First-principles data

HSE06 hybrid DFT run on polar-oriented GaN with SiO₂ overlayers, Ga atom (bonded to 3 N at 1.85 to 1.87 Å; 2.3 Å from the defect's centre; 1.2 Å into the GaN from the interface at the Ga face (0001) of GaN) at a Ga dangling bond (backed by three N) with added H (charge +2; 1.1 Å into the amorphous SiO2 from the interface at the Ga face (0001) of GaN) in a stack (remark: one small model of the interface; the passivant doesn't stay bonded at the defect; a bond of the stack has broken; the defect has rebonded away from its first site) finished: ground-state Ga partial charge from intrinsic atomic orbitals = 0.97 e
HSE06 hybrid DFT run on amorphous Al₂O₃ film on amorphous InGaZnO₄, Ga atom (bonded to 3 O at 1.83 to 1.98 Å and 1 N at 1.89 Å; bonded to the added N; 3.9 Å into the amorphous InGaZnO4 from the interface) at an O vacancy with added N (charge -1; 2.5 Å into the amorphous InGaZnO4 from the interface) in a stack (remark: one small model of the interface; includes a wider rearrangement of the stack) finished: ground-state Ga partial charge from intrinsic atomic orbitals = 0.94 e
HSE06 hybrid DFT run on amorphous HfO₂ film on amorphous InGaZn₄O₇, Ga atom (bonded to 3 O at 1.80 to 1.87 Å and 1 F at 1.91 Å; bonded to the added F; 0.4 Å into the amorphous InGaZn4O7 from the interface) at an O vacancy with added F (charge +1; 0.3 Å into the amorphous InGaZn4O7 from the interface) in a stack (remark: one small model of the interface) finished: ground-state Ga partial charge from intrinsic atomic orbitals = 1.00 e